* Ni$_5$PdSe$_2$Te$_6$ (R3m), (0001) biaxial strain, ε = -1%: r²SCAN cell parameter a 7.355 Å, lattice parameter c 18.79 Å, mass per unit volume 7.488 g/cm³, average nearest-neighbor distance ⟨d$_{NN}$⟩ 2.459 Å, shortest Ni–neighbor distance in the first coordination shell 2.344 Å, longest Ni bond length in the first coordination shell 2.587 Å
* cubic strontium tin oxide, (111) biaxial strain, ε = +1.5%: HSE cell parameter a 4.087 Å, mass per unit volume 6.190 g/cm³, average nearest-neighbor distance ⟨d$_{NN}$⟩ 2.208 Å, shortest Sr–neighbor distance in the first coordination shell 2.865 Å, longest Sr bond length in the first coordination shell 2.914 Å, relative change in the (111) interplanar spacing -1.034 %; vs observed: unstrained SrSnO3 (orthorhombic, Pnma): density = 6.56 g/cm³ (powder, X-ray density)